Within DFT-LDA, Sn3SiO8 in #5 (on the lattice of SiGe3O8) is found to have a hole mass (harmonic mean over directions) of 2.180 m_e.
Within GLLB-SC, MgZnSe2 in #8 (+1.2% uniaxial strain along [001]) is found to have a hole mass (harmonic mean over directions) of 0.466 m_e.
Within GGA-PBE, ScLuAl2O6 in #121 is found to have a hole mass (harmonic mean over directions) of 1.079 m_e.
Ga2AlPAs2 in #6 (-1% biaxial strain in the (001) plane) was studied in GGA-PBE, where its hole mass (harmonic mean over directions) equals 0.177 m_e.
CsRbSnCl6 in F-43m was studied in rSCAN (remark: doubtful), where its hole mass (harmonic mean over directions) equals 1.586 m_e.
Within GGA-PBE, NaLaZr2O6 in #123 (at 4 GPa) (remark: doubtful) is found to have a hole mass (harmonic mean over directions) of 1.752 m_e.
YIn5N6 in P2/m (on the lattice of YSc5N6) was studied in GGA-PBEsol (remark: doubtful), where its hole mass (harmonic mean over directions) equals 0.419 m_e.
Sc3InN4 in #65 (+2.4% biaxial strain in the (001) plane, other dimensions held) was studied in GGA-PBE, where its hole mass (harmonic mean over directions) equals 0.365 m_e, its energy relative to the unstrained cell equals 18.32 meV/atom and its mean in-plane stress, positive in tension equals 9.997 GPa.
Ga2AlP3 in #156 was studied in GGA-PBE, where its hole mass (harmonic mean over directions) equals 0.293 m_e.
Within r²SCAN, a two-dimensional (2D) nanosheet of CsF (remark: doubtful) is found to have a hole mass (harmonic mean over directions) of 1.392 m_e.
ZrO2 in P42/nmc was studied in GGA-PBEsol (remark: doubtful), where its hole mass (harmonic mean over directions) equals 1.542 m_e.
Within GGA-PBEsol, Cd3SeTe2 in #156 (remark: doubtful: the gap is so narrow that the bands may be inverted) is found to have a hole mass (harmonic mean over directions) of 0.122 m_e.
orthorhombic SrSnO3 in Pnma (+2% uniaxial strain along [010]) was studied in GGA-PBE, where its hole mass (harmonic mean over directions) equals 2.132 m_e, its energy relative to the unstrained cell equals 2.890 meV/atom and its uniaxial stress, positive in tension equals 3.411 GPa.
Within DFT-LDA, PbZnS2 in #187 (remark: doubtful) is found to have a hole mass (harmonic mean over directions) of 0.590 m_e.
Within GGA-PBEsol, GeAl2SnO6 in #146 is found to have a hole mass (harmonic mean over directions) of 1.843 m_e.
Within DFT-LDA, Pb4SSeTe2 in #160 (+2% biaxial strain in the (0001) plane) (remark: doubtful: the gap is so narrow that the bands may be inverted) is found to have a hole mass (harmonic mean over directions) of 0.108 m_e.
AlBN2 in #156 (-1.5% biaxial strain in the (0001) plane) was studied in r²SCAN, where its hole mass (harmonic mean over directions) equals 0.984 m_e, its energy relative to the unstrained cell equals 7.429 meV/atom and its mean in-plane stress, positive in tension equals -10.01 GPa.
Within GGA-PBEsol, Ga5P4As in #160 (-0.8% uniaxial strain along [1-100]) is found to have a hole mass (harmonic mean over directions) of 0.197 m_e, an energy relative to the unstrained cell of 0.549 meV/atom and a uniaxial stress, positive in tension of -1.065 GPa.
Sr3ReH7 in #194 (+3% uniaxial strain along [0001], other dimensions held) was studied in GGA-PBEsol, where its hole mass (harmonic mean over directions) equals 2.348 m_e, its energy relative to the unstrained cell equals 3.344 meV/atom and its uniaxial stress, positive in tension equals 2.859 GPa.
Within GGA-PBEsol, Sc2TaNbO8 in #82 is found to have a hole mass (harmonic mean over directions) of 1.629 m_e.
PbCdSeTe in #156 was studied in GLLB-SC, where its hole mass (harmonic mean over directions) equals 0.407 m_e.
Within GGA-PBEsol, Cu2InAlO4 in #164 (remark: doubtful) is found to have a hole mass (harmonic mean over directions) of 3.291 m_e.
Within r²SCAN, HfNiSi in #216 is found to have a hole mass (harmonic mean over directions) of 0.622 m_e.
Within GGA-PBE, Hf3SnO8 in #115 (remark: doubtful) is found to have a hole mass (harmonic mean over directions) of 1.431 m_e.